* unsupported (101) nanosheet comprising 8 cationic layers of orthorhombic Pca21-HfO2, biaxially strained by -3%, bare surfaces, polar axis [001], surface polarity assigned as cut: r2SCAN+rVV10 (remark: not checked against measurements) longitudinal in-plane stress along the cell's 4.86 Å side in an equally strained bulk crystal (tension taken as positive) -14.29 GPa, bulk stress σyy at the same strain (y in-plane and perpendicular to the 4.86 Å cell edge, tension positive) -13.89 GPa, absolute in-plane shear stress of the equally strained bulk along the 4.86 Å lattice vector 0.06 GPa